Simulation summary

crystal	space group	case	functional	result
(310)-oriented intermetallic Hf4NiGa surface	P4/mcc	non-spin-polarized	DFT (PBEsol)	surface energy 2.08 J/m²
GeSCl2	Pnna	-	r2SCAN meta-GGA	modulus of elasticity in shear 2 GPa
hafnium tantalum silicide HfTaSi	Fmmm	(131) face	r2SCAN meta-GGA	surface energy 2.41 J/m²
Fe3CoGa	Cm	(510) surface	r2SCAN+rVV10	surface energy 2.43 J/m²